DFT results

| compound | space group | case | functional | result |
|---|---|---|---|---|
| ordered Sn$_{0.5}$Ge$_{0.25}$Si$_{0.25}$ (001) | P2$_1$/m, no. 11 | 7.0-Å-thick slab passivated with hydrogen | r2SCAN meta-GGA | electron affinity 3.85 eV |
| KNa$_2$O$_4$V | I$\bar{4}$2m, no. 121 | - | HSE06 hybrid DFT | electron effective mass 1.90 electron masses |